First-principles data

Calculations on the cleavage of the Hf–O bond by aqueous Cl⁻ in the Hf(OH)3-OHf(OH)3 cluster model of HfO2 (3 added explicit waters, c(etchant) = 1 mol/L, via initial addition of the new group to the metal) with B3LYP-D4/C-PCM (remark: this method missed its lab check; the metal has fewer neighbors than in many solids, so may react far more easily than its film; the metal may hold too few waters; ωB97M-V's barriers on metals are below measured ones; forms with a further bridge, which can be much lower, were left out) yield a Gibbs energy change at 25 °C on going from the structure at the foot of the ωB97M-V barrier to the one at its top of 51.9 kJ mol⁻¹.
With r2SCAN-D4/SMD//B3LYP-D4 with no outer waters, we obtain for the aqueous conversion of [Ru(NH2OH)3(H2O)3]³⁺ (octahedral, doublet, ligand bound by 2 O on N and 1 amine N, protonated at O on N and amine N ×2) to [Ru(NH2OH)3(H2O)3]³⁺ (octahedral, doublet, ligand bound by 1 O on N and 2 amine N, protonated at O on N ×2 and amine N) (ligand, in any protonation state: hydroxylamine) (remark: not checked against measurements) a ΔG° at 25 °C of -4.0 kJ mol⁻¹.
With DFT-LDA, we obtain for perovskite BaTiO3 with 7 Sn for Ti in 8 formula units (one quasi-random cell, stress-free, space group Pm-3m, pseudocubic axes a ≤ b ≤ c, single domain at 0 K and fixed strain) (remark: not checked against measurements) an εr along c between E = −1 and +1 MV/cm of 25.0, a polarization change ΔP along c under an applied field of 1 MV/cm of 2.13 μC/cm2 and a stored energy density U under an electric field of 1 MV/cm along c of 1.06 J/cm³.
Calculations on a Ga atom (bonded to 5 O; 2.27 Å from the defect) at interstitial H (charge -1; as a hydroxyl; nearest metals Ga at 2.3 Å, Ga at 2.4 Å, In at 2.6 Å, Ga at 2.8 Å and Ga at 3.0 Å) in amorphous In-Ga mixed oxide with a molar In-to-Ga ratio of 1:5 with HSE06 on r2SCAN geometries (remark: such values missed their lab check; a learned potential made the glass; metals trap two of the electrons, and in HSE06 such forms are almost never as stable as charge +1) yield a ⁷¹Ga quadrupolar coupling constant C_Q of -31.6 MHz.
With ωB97M-V/C-PCM//B3LYP-D4, we obtain for scission of the Si–N bond in a corner SiH-NH moiety of the Si4(NH)6 cage, a molecular model of silicon nitride with H substituents at the remaining corners, by aqueous HF2⁻ (3 additional explicit water molecules, 1 M etchant, associative mechanism) (remark: this method missed its lab check; ωB97M-V's Si-N barriers are far below those from measured etch rates) a ΔG‡(25 °C, largest rise from reactants or any earlier minimum) of 52.5 kJ mol⁻¹ and a decadic logarithm of the Eyring–Polanyi rate per bond in s⁻¹ at 25 °C with etchant at 1 mol dm⁻³ of 3.6.
Calculations on an isolated neutral F–Sb atom pair (stationary F atom bombarded by Sb at the stated lab energy, classical treatment, repulsive wall only, lowest state found) with scalar-relativistic r2SCAN (remark: not checked against measurements) yield a nuclear contribution to the stopping cross section at 741 eV of 561 eV Å², a nuclear contribution to the stopping cross section at 2223 eV of 1020 eV Å², a nuclear contribution to the stopping cross section at 7409 eV of 1660 eV Å² and a nuclear contribution to the stopping cross section at 22227 eV of 2310 eV Å².
Calculations on substitutional rhenium on the silicon site in α-quartz silica (charge -1, spin 2, about C2 symmetry, nucleus: O with 2 Si at 1.62 to 1.63 Å, 4.28 Å from the atom with the most spin, mean of 2 alike) with PBEsol on HSE06 geometries (remark: the ground state is unsure) yield an isotropic ¹⁷O HFCC of -0.98 MHz, a ¹⁷O anisotropic HFCC A_aniso (A∥ = A_iso + 2A_aniso) of -0.38 MHz, an oxygen-17 quadrupole coupling constant (QCC) of -4.44 MHz and a N↑ − N↓ in the atom's Voronoi cell of 0.008 electrons.
Calculations on gaseous Ga(tBu)2 (name: bis(tert-butyl)gallium) with ωB97M-V without VV10//ωB97X-D3(BJ) yield a total dipole moment of 0.50 D.
Calculations on dissolved Mg in TiSi2 in Fddd (rich limits set by the pure elements or spontaneous vacancies, ignoring other compounds) with optB86b-vdW on r2SCAN geometries (remark: not checked against measurements; a lower, disordered structure isn't counted; this route is in doubt) yield an equilibrium Ea for interstitial diffusion from the ground-state site, Ti-rich of 3.44 eV and an equilibrium Ea for interstitial diffusion from the ground-state site, Si-rich of 2.92 eV.
With CCSD(T)//ωB97X-D3(BJ), we obtain for the gas-phase dissociative ionization e⁻ + NMe2Pr → CH3NCH2CH2CH3⁺ (rearranged) + CH3 + 2 e⁻ (parent molecule: N,N-dimethylpropylamine) a 0 K thermochemical limit for the reaction of 8.39 eV.
With r2SCAN-D4//ωB97X-D3(BJ), we obtain for the gas-phase dissociative ionization e⁻ + MoCp2H → MoCp2⁺ + H + 2 e⁻ (remark: not checked against measurements) a 0 K thermochemical limit for the reaction of 8.51 eV.
With r2SCAN+rVV10, we obtain for MoF6 adsorbed on bare a-Al2O3 (cell footprint 1.11 nm²) (remark: one patch of a glass that a learned potential made; the adsorbed molecule has a nearly broken bond) a change in the cell's dipole moment on adsorption (positive if its positive end points outward) of -0.19 e Å, a ZPE correction to the adsorption energy of 0.06 eV and an entropy of adsorption in the harmonic approximation at 250 °C and 1 bar of -191 J/(mol K).
With optB88-vdW//rev-vdW-DF2, we obtain for CH3C(CH3)CH3(a) → CH3C(CH2)CH3(a) + H(a) on the Si-terminated (112) face of the tetragonal polymorph of WSi2 (remark: the same calculation in rev-vdW-DF2 missed its lab check) a transition-state energy relative to the adsorbed reactant of 1.87 eV.
Calculations on an excess Y atom in non-crystalline InGaZnO4 (charge state q = +3, electron chemical potential at midgap, average over the cells' most stable sites) with r2SCAN+rVV10 on r2SCAN geometries (remark: not checked against measurements; a learned potential made the glass) yield a dissolution energy relative to bulk Y of -8.64 eV and an E_sol vs. isolated Y atom of -12.97 eV.
Calculations on the gas-phase reaction Al(CH3CH(CH2)CH3)2F → AlH(CH3CH(CH2)CH3)F + CH3C(CH2)CH3 with r2SCAN+rVV10//PBE0-D3(BJ) (remark: the same calculation in ωB97M-V missed its lab check on main-group barriers; the saddle lies below the separated products) yield an Eyring activation enthalpy at 298 K (single step) of 94.7 kJ mol⁻¹.
With a collision-limit estimate on PBE0-D3(BJ), we obtain for the gas-phase reaction InH → In + H (remark: not checked against measurements; spin-orbit coupling is treated only roughly) a log10 of the upper limit to the high-pressure-limit rate constant (s⁻¹) at 200 °C of -10.7, a log10 of the upper limit to the high-pressure-limit rate constant (s⁻¹) at 300 °C of -6.2 and a log10 of the upper limit to the high-pressure-limit rate constant (s⁻¹) at 400 °C of -3.1.